Simulation summary

| crystal | system | method | remark | BE(Ga 2p3/2) relative to E_vac of the surface prior to adsorption (single-line experimental calibration) [eV] |
|---|---|---|---|---|
| pristine GaAs(110) | surface Ga atom (bonded to 3 As, and to Cl of the adsorbate; 0.3 Å below the adsorbate-free surface's top heavy atom) beside the adsorbed product of the step TiCl4 → TiCl3* + Cl*, adsorption density 0.74 nm⁻² | HSE06 ΔSCF on r2SCAN+rVV10 geometries | its lab check passed, but had no case like this; its calibration, in a metal, may not carry over; the product may have lower forms | 1121.99 |
| pristine (010) facet of β-phase Ga2O3 | surface Ga atom (bonded to 3 O, and to As of the adsorbate; level with the adsorbate-free surface's top heavy atom; one of 2 alike) beside reacted AsH3 (split into AsH2 (on Ga) and H (on O)), adsorption density 0.73 nm⁻² | HSE06 ΔSCF on r2SCAN+rVV10 geometries | its lab check passed, but had no case like this; the surface is metastable, as it has a lower form; its calibration, in a metal, may not carry over; other products may be lower | 1122.92 |
| bare GaN(10-10) | surface Ga atom (bonded to 3 N, and to O of the adsorbate; 0.1 Å below the adsorbate-free surface's top heavy atom; one of 5 alike) beside reacted W(CO)6 (split into C6O5W (on Ga and N) and O (on Ga)), coverage 1.01 per nm² | HSE06 ΔSCF on r2SCAN+rVV10 geometries | its lab check passed, but had no case like this; its calibration, in a metal, may not carry over; other products may be lower | 1122.06 |